First-principles data

P63/mmc PtSn(10-10) on I41/a SrMoO4(001) was studied in r2SCAN+rVV10 with HSE06 band edges (remark: this method failed a lab check: a barrier's change between two metals on one substrate), where its electron barrier equals 0.76 eV and its hole barrier equals 4.42 eV.
a MgPd (111)/titanium digermanide (010) stack was studied in r2SCAN+rVV10, where its work of separation equals 2.32 J/m², its shortest distance across equals 2.29 Å and its contact potential equals -0.20 eV.
Within r2SCAN+rVV10, a magnesium fluoride (100)/molybdenum (110) stack (remark: this method missed its lab check) is found to have a static permittivity of the film's bulk crystal along the normal of 5.29 and an electronic permittivity of the film's bulk crystal along the normal of 1.96.
LaGe on Ge(001) was studied in r2SCAN with HSE06 band edges, where its electron barrier equals 0.41 eV and its hole barrier equals 0.24 eV.
dinickel silicide/O-terminated diamond (111) was studied in r²SCAN, where its interface energy equals -3.75 J/m².
ScRe2/aluminum nitride (10-10) was studied in r²SCAN, where its interface energy equals 2.40 J/m².
the amorphous Ta0.6Ti0.4O2.3/molybdenum ditelluride monolayer interface was studied in r²SCAN (remark: a learned potential made the glass; this method failed its lab check), where its insulator density equals 5.520 g/cm³ and its insulator's optical permittivity equals 4.055.
Within r2SCAN with HSE06 band edges, VCoSi/silicon (001) (remark: this method failed its lab check) is found to have an electron barrier of 0.50 eV and a hole barrier of 0.62 eV.
Within r2SCAN with HSE06 band edges, beryllium/α-Ga2O3 (11-20) (remark: this method failed its lab check) is found to have an electron barrier of -0.30 eV and a hole barrier of 4.93 eV.
Within r2SCAN+rVV10, scandium (0001)/B-terminated zirconium diboride (0001) is found to have a work of separation of 7.58 J/m², a work of adhesion (at most twice the metal's surface energy) of 3.00 J/m², a contact angle of 0 degrees and a spacing of 1.69 Å.
Within r2SCAN+rVV10 with HSE06 band edges, hexagonal cadmium sulfide (10-10) covered by AlB2-type yttrium disilicide (11-20) (remark: this method failed a lab check: a barrier's change between two metals on one substrate) is found to have an electron barrier of 0.16 eV and a hole barrier of 2.03 eV.
Within r2SCAN with HSE06 band edges, CaPb3/silicon (111) (remark: this method failed its lab check) is found to have an electron barrier of 0.45 eV and a hole barrier of 0.67 eV.